transition-state theory on ωB97M-V//r2SCAN+rVV10 gives the reaction O-H* + Ru(tmm)(CO)3 → O-Ru(CO)3(tmm·H)* (Ru(tmm)(CO)3 = tricarbonyl(trimethylenemethane)ruthenium) at a full inhibitor layer of CF3COOH (bound by CF3COOH + OH* → C2O2F3* + H2O; 3.4 per nm²) on amorphous SiO2 with 4.1 OH per nm² (1.45 nm² cell, gas at 10 Pa) (remark: not checked against measurements; a higher saddle may lie on the way; from a constrained structure, not a true saddle; one patch of a glass that a learned potential made; the slab has a lower form; with estimated vibrations) a common logarithm of the forward reaction rate coefficient (per second, from the adsorbed state) at 250 °C of -3.6.

r2SCAN+rVV10 gives Pt(MeCp)Me3 adsorbed on Si(100)-(2×1), with one Cl on each dimer atom (coverage 0.85 per nm², intact) a deformation energy of the surface of 0.00 eV, a ΔE_def of the adsorbate of 0.01 eV, an interaction energy of adsorbate and substrate frozen in their adsorbed geometries of -0.51 eV and a dispersion component of the adsorption energy from the nonlocal correlation functional of -0.39 eV.